Computed values

At the HSE06 level, Li17Zr9N17 in Cm shows a theoretical energy gap including spin-orbit interaction of 1.47 eV.

At the r2SCANh level, Zn16PdSn15O48 in R3 shows a theoretical energy gap including spin-orbit interaction of 3.07 eV, a ρ of 6.93 g/cc and a decomposition energy ΔE<sub>d</sub> (compound minus competing phases) of 40 meV per atom.

At the HSE06 level, the bismuth thorium oxide Bi<sub>4</sub>ThO<sub>12</sub> in P-31m, no. 162 shows a theoretical energy gap including spin-orbit interaction of 2.61 eV.

According to r2SCANh, Bi2Ti5Sn17O48 in C2 has a theoretical energy gap including spin-orbit interaction of 1.74 eV and a decomposition energy ΔE<sub>d</sub> (compound minus competing phases) of 48 meV per atom.

At the HSEsol level, Sn<sub>16</sub>Cd<sub>7</sub>PtMg<sub>8</sub>P<sub>32</sub> in P-4, no. 81 shows a theoretical energy gap including spin-orbit interaction of 0.61 eV, a ρ of 4.33 g/cc and a decomposition energy ΔE<sub>d</sub> (compound minus competing phases) of 51 meV per atom.

At the HSEsol level, K2Gd2Y2O3NI5 in C2/m shows a theoretical energy gap including spin-orbit interaction of 2.30 eV, a ρ of 5.36 g/cc and a decomposition energy ΔE<sub>d</sub> (compound minus competing phases) of 96 meV per atom.

At the HSE06 level, Sn<sub>9</sub>Cd<sub>11</sub>Li<sub>18</sub>SbHS<sub>39</sub> in P1, no. 1 shows a theoretical energy gap including spin-orbit interaction of 2.76 eV.

According to HSE06, the gallium aluminum nitride GaAl<sub>8</sub>N<sub>9</sub> in P3m1, no. 156 has a theoretical energy gap including spin-orbit interaction of 5.26 eV.

At the HSE06 level, PbTiGe4O12 in P-31m shows a theoretical energy gap including spin-orbit interaction of 2.89 eV.

According to HSE06, La4W5ReO24 in P1 has a theoretical energy gap including spin-orbit interaction of 2.13 eV, a ρ of 6.51 g/cc and a decomposition energy ΔE<sub>d</sub> (compound minus competing phases) of 9 meV per atom.